Computed values

| Compound | Case | Theory | Remark | Adsorption energy before reaction (negative if bound) [eV] | Reaction energy ΔE_r from the isolated reactants to the product [eV] |
|---|---|---|---|---|---|
| amorphous SiO2 with 1.4 free OH per nm² | ligand transfer O* + GeF4 → O-GeF3* + F*, which hands F to a top Si atom (originally bonded to 4 O), 1.45 nm² surface cell | ωB97M-V//r2SCAN+rVV10 with a CCSD(T) cluster correction | not checked against measurements; one patch of a glass that a learned potential made; the site is in a strained three-membered ring; the surface is metastable, as it has a lower form | -0.53 | -2.08 |